Computed values

crystal	symmetry	case	theory	remark	result
Sc4PdPtAl2	No. 25	-	DFT (r2SCAN)	-	ρ 5.703 g/cm^3; mean nearest-neighbour distance 2.765 angstrom; unit cell dimension a 3.390 angstrom; cell length b 4.350 angstrom; lattice parameter c 10.57 angstrom; avg. NN distance at the Sc site (7 neighbors) 2.895 angstrom
ScInC3N6	No. 8	-	PET-OMat-S (machine-learned potential)	-	incompressibility 58 GPa
PbSiO4	No. 216	on the lattice of SnSiO4	hybrid DFT (HSE06)	without LO-TO splitting	maximum zone-center phonon frequency (no LO-TO splitting) 1196 cm-1
CsPrCdSe3	No. 63	-	HISS	-	net magnetization 0.3 Bohr magnetons per atom
TiPdZn6	No. 12	-	DFT (PBEsol)	-	E_form -0.2 eV per atom
Rh8Co	I4/mmm	at 4 GPa	DFT (PBEsol)	doubtful: the cells may be in different spin or electronic states, so their differences needn't come from the stated change	volume strain ε_V -0.922 %
Ta6VRu	No. 139	-	PET-MAD-S 1.6 (machine-learned potential)	-	E_form -0.2 eV per atom
Cs3Ag3P2	No. 166	-	DFT (PBEsol)	-	average volume per atom 30 Å3/atom
CaAuGa6	P4/mmm	at 20 GPa	PET-OMat-S (machine-learned potential)	-	average volume per atom 16 Å3/atom
MnPd6In	No. 107	-	EV93	-	net magnetization 0.6 Bohr magnetons per atom
Pb2MgMoO6	No. 12	-	WC	-	computed VBM–CBM gap 1.2 eV
Hg2MgSeTe2	No. 156	-	DFT (r2SCAN)	-	average volume per atom 32 Å3/atom